First-principles data

formula & system & theory & remark & result \\
\hline
GaBr3 adsorbed on α-cristobalite SiO2(101) with 4.9 single silanols per nm² & coverage 0.61 per nm², intact & r2SCAN+rVV10 & this method missed its lab check; counts from the monomer, though the vapour can be largely dimers & energy of adsorption, negative when adsorption is favorable -1.23 eV \\
HfCl4 adsorbed on Si0.5Ge0.5(100), with OH on each dimer's Si and H on its Ge, on alternate sides of the row & coverage 0.82 per nm², intact & RPA+rSE@PBEsol//r2SCAN+rVV10 & not checked against measurements; one random arrangement of the alloy & energy of adsorption, negative when adsorption is favorable -1.32 eV \\
CO$_{2}$ adsorbed on OH-terminated amorphous HfO$_{2}$ (6.7 OH nm⁻²) & coverage 0.84 per nm², intact & ωB97M-V//r2SCAN+rVV10 & not checked against measurements; one small patch, and a learned potential made the glass; at best metastable, as a reacted form is lower in r2SCAN+rVV10 & energy of adsorption, negative when adsorption is favorable -0.51 eV \\
adsorbed AlH(CH$_{3}$)Cl on Al/Rh-terminated RhAl(110) & - & optB88-vdW//rev-vdW-DF2 & the same calculation in rev-vdW-DF2 missed its lab check & E$_{ad}$ (negative = bound) -2.57 eV; formation energy w.r.t. Al(s) + CH$_{4}$(g) + HCl(g) + H$_{2}$(g) -2.81 eV \\
Mo(PF$_{3}$)$_{6}$ adspecies on the Si termination of tetragonal MoSi$_{2}$(112) & - & r2SCAN+rVV10//rev-vdW-DF2 & the same calculation in rev-vdW-DF2 missed its lab check & E$_{ad}$ (negative = bound) -0.64 eV; formation energy w.r.t. Mo(s) + HF(g) + PH$_{3}$(g) + H$_{2}$(g) -13.39 eV \\
WCl$_{5}$ adsorbed on OH-terminated amorphous Al$_{2}$O$_{3}$ (7.2 OH nm⁻²) & coverage 0.90 per nm², intact & rev-vdW-DF2//r2SCAN+rVV10 & not checked against measurements; one small patch, and a learned potential made the glass; the surface is metastable, as it has a lower form & energy of adsorption, negative when adsorption is favorable -1.86 eV \\
O$_{3}$ adsorbed on the Ir(111) surface with 1.9 preadsorbed acetylacetonate ligands per nm² & 1.61 nm² cell, acac: acetylacetonate & optB88-vdW//rev-vdW-DF2 & the same calculation in rev-vdW-DF2 missed its lab check on clean surfaces; an adsorbed state may be short-lived; it may split as it lands & E$_{ad}$ (negative = bound) -2.98 eV \\
Mo(C$_{6}$H$_{6}$)$_{2}$ on Ru(0001)-(1×1)-H with H in fcc hollow sites & coverage 0.99 per nm², intact & rev-vdW-DF2 & not checked against measurements & energy of adsorption, negative when adsorption is favorable -0.98 eV \\
SiH$_{2}$I$_{2}$ adsorbed on the W(110)(2×1)-O surface with O in threefold hollows at 1/2 ML & coverage 0.88 per nm², intact & r2SCAN+rVV10 & not checked against measurements; at best metastable, as a reacted form is lower in r2SCAN+rVV10 & energy of adsorption, negative when adsorption is favorable -0.81 eV \\
adsorbed Cl atom on Cl-precovered Mo(110), precoverage 8.0 × 10¹⁴ cm⁻² & 1.12 nm² cell & r2SCAN+rVV10//rev-vdW-DF2 & the same calculation in rev-vdW-DF2 missed its lab check on clean surfaces; the layer rearranges into a higher form than its reference, and a lower one may exist & E$_{ad}$ (negative = bound) -3.47 eV; weakening of adsorption relative to the clean surface (positive if weaker) 1.10 eV \\
TiN(111) with 1 ML NH on the next N sites and adsorbed CF & coverage 1.08 per nm², intact & rev-vdW-DF2 & not checked against measurements; an idealized termination; at best metastable, as a reacted form is lower in r2SCAN+rVV10; a bond of the surface opens & energy of adsorption, negative when adsorption is favorable -2.98 eV \\
acetic acid adsorbed on bare Ge(100), with buckled dimers (p(2×2)) & coverage 0.78 per nm², intact & RPA+rSE@PBEsol//r2SCAN+rVV10 & this method missed its lab check & energy of adsorption, negative when adsorption is favorable -0.90 eV \\
atomic O adsorbed on bare diamond(100), with symmetric dimers (2×1) & coverage 0.99 per nm² & HSE06-D3//r2SCAN+rVV10 & the same calculation in r2SCAN+rVV10 missed its lab check & energy of adsorption, negative when adsorption is favorable -4.99 eV; ΔE$_{ads}$ relative to ½ O$_{2}$(g) -2.27 eV \\
CH$_{3}$CHNC(CH$_{3}$)NC(CH$_{2}$)CH$_{3}$ adsorbed on Ni-terminated δ-Ni$_{2}$Si(100) (axes b < a < c) & - & r2SCAN+rVV10//rev-vdW-DF2 & the same calculation in rev-vdW-DF2 missed its lab check & E$_{ad}$ (negative = bound) -3.53 eV; formation energy E$_{f}$ with respect to gaseous CH$_{4}$, NH$_{3}$ and H$_{2}$ 6.39 eV \\
NH$_{3}$ adsorbed on a bare CoSi$_{2}$(111) slab with a Si-Co-Si surface trilayer & coverage 0.91 per nm², intact & RPBE & not checked against measurements & energy of adsorption, negative when adsorption is favorable -0.60 eV \\
atomic Cl adsorbed on bare tetragonal SrTiO3(001), SrO-ended & coverage 0.83 per nm² & rev-vdW-DF2//r2SCAN+rVV10 & not checked against measurements; the real surface's reconstruction is left out & energy of adsorption, negative when adsorption is favorable -2.30 eV; ΔE$_{ads}$ relative to ½ Cl$_{2}$(g) -0.89 eV \\